Calculated properties

rev-vdW-DF2 predicts that CH3 on Ru(10-15) + 1.2 chd/nm² precoverage (1.69 nm² cell, chd: 1,3-cyclohexadiene) (remark: this method missed its lab check on clean surfaces; the clean surface's cell may differ in width) has a change in adsorption energy from the clean surface (positive if weaker) of 0.17 eV.

RPBE//rev-vdW-DF2 gives 1,3-cyclohexadiene adsorbed on Mo(110) precovered with 2.9 (CH3)3CN per nm² (1.75 nm² cell, chd: 1,3-cyclohexadiene) (remark: the same calculation in rev-vdW-DF2 missed its lab check on clean surfaces; the clean surface's cell may differ in width) a change in adsorption energy from the clean surface (positive if weaker) of 2.33 eV.